DFT results

Task: estimate the rev-vdW-DF2 result for O at a subsurface interstitial site of Pd(111) (the most weakly bound atom of an adsorbed layer of 10.1 O atoms/nm² (6 per cell), with the others left on the surface, most stable site up to 2.15 Å deep) (remark: a host atom moved far off its site; metastable, as a structure with a displaced host atom lies lower).
Answer: vibrational frequency of O in the fixed host (lowest of three modes) 411 cm⁻¹, vibrational frequency of O in the fixed host (middle of three modes) 524 cm⁻¹ and vibrational frequency of O in the fixed host (highest of three modes) 613 cm⁻¹